First-principles data

1. fluorite-type Ga₂Pt (#225), (110) surface orientation, [11̄0] transport direction, no grain boundaries, purely diffuse surface scattering: r2SCAN + a Boltzmann size-effect model (remark: not checked against measurements; its bulk resistivity comes from a calculation that missed its lab check) square-wire resistivity at 295 K (5 nm wide) 27.6 μΩ cm, square-wire resistivity at 295 K (10 nm wide) 18.7 μΩ cm, square-wire resistivity at 295 K (20 nm wide) 14.4 μΩ cm
2. SiO₂ layer on Si₀.₇₅Ge₀.₂₅(001) strained to match silicon in-plane, Si dangling bond (backed by two Si and one Ge, a centre of the Pb family) near the interface, 0.9 Å into the Si0.75Ge0.25 from interface 1, total charge +1, reaction: Si-H + H on an anion → bare Si + H2: HISS + transition-state theory with a kT/h prefactor (remark: one path at one site in one model; an end point may not be fully relaxed; the reactants have a lower arrangement; the same calculation in HSE06 missed its lab check) log10 of the zero-point-corrected forward rate per second (at 125 °C) 5.1, log10 of the zero-point-corrected forward rate per second (at 400 °C) 8.5
3. amorphous HfO₂ with 6.7×10¹⁴ OH/cm², reaction C5H13O3Si* + H2 → C5H14O3Si + H* at a full inhibitor layer of trimethoxy(propyl)silane (bound by Si(nPr)(OMe)3 + H* → SiC5H13O2* + CH4O; 2.5 per nm²), supercell area 1.19 nm², p_gas = 10 Pa: transition-state theory on rev-vdW-DF2//r2SCAN+rVV10 (remark: r2SCAN+rVV10 missed its lab check on layers' densities and losses; a higher saddle may lie on the way; an approximate top, which may be no true saddle; an unconfirmed saddle; one patch of a glass that a learned potential made; the loss may only thin the layer; the reference surface relaxed to a lower form; the saddle may be that of another motion; with estimated vibrations) log10 of the net rate per site in s⁻¹, ignoring competing reactions (150 °C) -18.4, log10 of the net rate per site in s⁻¹, ignoring competing reactions (250 °C) -13.3, log10 of the net rate per site in s⁻¹, ignoring competing reactions (350 °C) -10.6, log10 of the net rate per site in s⁻¹, ignoring competing reactions (450 °C) -8.7
4. borophosphosilicate glass (Si₂₈B₆P₄O₇₅, B:P:Si = 3:2:14), reaction P-O + NH3 → P-NH2 + H-O of one molecule with one P-O bond, product of attack on P bonded to 4 O at one representative 1.57 Å bond, leaving O bonded to 1 P and 1 Si, 138° bond angle at that O: r2SCAN+rVV10 (remark: the glass is a bond-switching model) distance from the attacked P to the leaving O 2.99 Å, distance from the attacked P to the molecule's N 1.61 Å, distance from the molecule's N to the transferred H 3.76 Å, distance from the leaving O to the transferred H 1.00 Å
5. intermediate complex in the ligand exchange TiBr₄ + BCl₃ → TiBr₃Cl + BBrCl₂ in the gas phase, singlet state, old and new bonds both present: r2SCAN-D4//ωB97X-D3(BJ) (remark: not checked against measurements) enthalpy at 298 K relative to the separated reactants 40.7 kJ/mol
6. aqueous oxidation of the Si-Si bond of SiH(OSiH3)(SiH3)-SiH3 (a cluster model of silicon's native oxide) by HO2⁻, 3 additional explicit water molecules, 1 M etchant, stepwise oxidation: ωB97M-V/SMD//B3LYP-D4 (remark: this method missed its lab check; the change with temperature is unreliable) Gibbs energy barrier at 80 °C (largest rise from the reactants or any minimum reached first) 37.8 kJ/mol, log10 of the Eyring rate per bond in s⁻¹ (80 °C, 1 mol/L of etchant) 7.3
7. C (Fd-3m), in tension along [100], other stresses relaxed: r2SCAN meta-GGA true tensile stress (at 1% tensile strain) 10.8 GPa, true tensile stress (at 2.5% tensile strain) 26.7 GPa, true tensile stress (at 5% tensile strain) 52.1 GPa, true tensile stress (at 7.5% tensile strain) 76.0 GPa, true tensile stress (at 10% tensile strain) 98.2 GPa, true tensile stress (at 12.5% tensile strain) 118.7 GPa
8. α-SnO, substitutional Rh impurity at the Sn site: r2SCAN+rVV10 with HSE06 band edges (remark: an unsure finite-size correction; less sure for a partly filled d or f shell; a charge may not be stable; this method missed its lab check) transition level above valence band (0/-1) 0.19 eV, transition level below conduction band (0/-1) 0.08 eV
9. the gas-phase dissociative electron attachment e⁻ + CH2I2 → CH2I⁻ + I: PBE0-D3(BJ)//ωB97X-D3(BJ) (remark: not checked against measurements) thermochemical threshold energy at 0 K 1.15 eV
10. the reaction MoCl5(g) + 2 SiCl4(g) + 13/2 H2(g) → MoSi2(s) + 13 HCl(g): CCSD(T) with measured sublimation enthalpies and rev-vdW-DF2's formation energy of the solid reaction enthalpy at 298 K 3.28 eV
11. interstitial H in amorphous In-Ga-Zn-O with an In:Ga:Zn atomic ratio of 1:1:4, O–(1 In, 2 Zn) sites, mean value: r2SCAN meta-GGA (remark: a learned potential made the glass; not checked against measurements) energy relative to the average O site (charge +1) -0.31 eV
12. gas-phase insertion pathway from IrH(CO)₄ + SiH₂ to Ir(SiH₃)(CO)₄: PW6B95-D3(BJ) on a saddle from the learned potential OrbMol-v2 (remark: not checked against measurements; DFT didn't confirm this saddle) transition-state electronic energy relative to the separated reactants (singlet path) -14.8 kJ/mol